Calculated properties

| Compound | Case | Method | Remark | Gibbs energy barrier at 25 °C (largest rise from the reactants or any minimum reached first) [kJ/mol] | Log10 of the Eyring rate per bond in s⁻¹ (25 °C, 1 mol/L of etchant) |
|---|---|---|---|---|---|
| wet chemical oxidation of the In-As bond in InAs (cluster model InCl2(H2O)-AsH2) by aqueous Br2 | oxidation by a one-step mechanism, 1 mol dm⁻³ etchant, 3 explicit water molecules added | PBE0-D3(BJ)/SMD//B3LYP-D4 | this method missed its lab check; rough, as its top isn't a saddle; the metal has fewer neighbors than in many solids, so may react far more easily than its film; the metal may hold too few waters; ωB97M-V's barriers on metals are below measured ones | 8.8 | 11.3 |